Simulation summary

Within PET-OMAD-S+D3(BJ) (machine-learned potential), tetragonal YSc2InN4 [I-4m2, no. 119] is found to have a wavenumber of the lowest-lying optical phonon at the Brillouin zone centre (negative if imaginary) of 141.6 cm-1.
Within SevenNet-0 (machine-learned potential), rhombohedral MgCdZrGeO6 [R3, no. 146] is found to have a wavenumber of the lowest-lying optical phonon at the Brillouin zone centre (negative if imaginary) of 91.99 cm-1.
BaAlGe [P-6m2] was studied in PBEsol, where its wavenumber of the lowest-lying optical phonon at the Brillouin zone centre (negative if imaginary) equals 48.76 cm-1.
Within PET-OMat-S (machine-learned potential), trigonal PbSn2SSe2 [P-3m1, no. 164] (-1.2% biaxial strain in the (11-20) plane) is found to have a wavenumber of the lowest-lying optical phonon at the Brillouin zone centre (negative if imaginary) of -34.30 cm-1.
Within PBE, wurtzite HgS [P63mc] (-1.2% uniaxial strain along [11-20]) is found to have a wavenumber of the lowest-lying optical phonon at the Brillouin zone centre (negative if imaginary) of 24.44 cm-1.
Within PET-MAD-S 1.6 (machine-learned potential), orthorhombic ordered Ta0.5Nb0.5N [Pmm2, no. 25] is found to have a wavenumber of the lowest-lying optical phonon at the Brillouin zone centre (negative if imaginary) of 189.1 cm-1.
Within LDA, cubic CaFCl [F-43m, no. 216] is found to have a wavenumber of the lowest-lying optical phonon at the Brillouin zone centre (negative if imaginary) of 134.3 cm-1, a mean clamped-ion dielectric constant of 2.873, a static refractive index n(0) averaged over directions of 1.695 and an extraordinary minus ordinary refractive index of 0.000. Experiment gives CaFCl (rorisite, P4/nmm) a refractive index of 1.668 (at 589 nm, in the basal plane).
monoclinic HfZrRuN3 [P21/m, no. 11] was studied in PET-OMat-S (machine-learned potential), where its wavenumber of the lowest-lying optical phonon at the Brillouin zone centre (negative if imaginary) equals -44.77 cm-1.
tetragonal SnSi2 [I-4m2, no. 119] (+1.6% biaxial strain in the (110) plane, other dimensions held) was studied in LDA, where its wavenumber of the lowest-lying optical phonon at the Brillouin zone centre (negative if imaginary) equals 70.43 cm-1.
Within vdW-DF-cx, GePbO2 [P4mm] is found to have a wavenumber of the lowest-lying optical phonon at the Brillouin zone centre (negative if imaginary) of 92.49 cm-1.
SnPbSTe [R3m] was studied in MACE-MPA-0 (machine-learned potential), where its wavenumber of the lowest-lying optical phonon at the Brillouin zone centre (negative if imaginary) equals 42.91 cm-1.
Within PBE, β-K2CO3 is found to have a wavenumber of the lowest-lying optical phonon at the Brillouin zone centre (negative if imaginary) of 61.61 cm-1, a mean clamped-ion dielectric constant of 2.314 and a static refractive index n(0) averaged over directions of 1.521. When K2CO3 (monoclinic) is measured, the refractive index is 1.531 (at 589 nm, single value listed).
Within LDA, trigonal ordered Hg0.5Zn0.5S [P3m1, no. 156] is found to have a wavenumber of the lowest-lying optical phonon at the Brillouin zone centre (negative if imaginary) of 29.34 cm-1.
Within MACE-MPA-0 (machine-learned potential), rhombohedral MgPbSe2 [R3m, no. 160] is found to have a wavenumber of the lowest-lying optical phonon at the Brillouin zone centre (negative if imaginary) of 25.88 cm-1.
Within CHGNet 0.3.0 (machine-learned potential), tetragonal La2RuAlO6 [P4/mmm, no. 123] is found to have a wavenumber of the lowest-lying optical phonon at the Brillouin zone centre (negative if imaginary) of -251.8 cm-1.
Within rev-vdW-DF2, trigonal HfSSe [P3m1, no. 156] (+1.5% uniaxial strain along [1-100]) is found to have a wavenumber of the lowest-lying optical phonon at the Brillouin zone centre (negative if imaginary) of 100.0 cm-1.
Within LDA, monoclinic Pb3Sb [Pm, no. 6] is found to have a wavenumber of the lowest-lying optical phonon at the Brillouin zone centre (negative if imaginary) of 12.53 cm-1.
tetragonal Ba2InPO6 [P4/mmm, no. 123] was studied in PBEsol, where its wavenumber of the lowest-lying optical phonon at the Brillouin zone centre (negative if imaginary) equals -617.8 cm-1.
Within MACE-MPA-0 (machine-learned potential), orthorhombic Sr2SbNbO6 [Pmm2, no. 25] is found to have a wavenumber of the lowest-lying optical phonon at the Brillouin zone centre (negative if imaginary) of -188.1 cm-1.
cubic AgZn2Sn [F-43m, no. 216] was studied in MACE-MPA-0 (machine-learned potential), where its wavenumber of the lowest-lying optical phonon at the Brillouin zone centre (negative if imaginary) equals 66.66 cm-1.
Within GFN1-xTB (tight binding), WMo3S6Se2 [P-6m2] (remark: doubtful: it relaxed to a cell whose proportions differ from the given one's by over 8%) is found to have a wavenumber of the lowest-lying optical phonon at the Brillouin zone centre (negative if imaginary) of 14.54 cm-1.
Sr2TiCrO6 [P4/mmm] was studied in MACE-MPA-0 (machine-learned potential), where its wavenumber of the lowest-lying optical phonon at the Brillouin zone centre (negative if imaginary) equals -43.79 cm-1.
Within LDA, a sheet of GaS is found to have a wavenumber of the lowest-lying optical phonon at the Brillouin zone centre (negative if imaginary) of 68.64 cm-1.
tetragonal MnFeCo3Ni3 [P-4m2, no. 115] was studied in PET-OMat-S (machine-learned potential), where its wavenumber of the lowest-lying optical phonon at the Brillouin zone centre (negative if imaginary) equals 156.7 cm-1.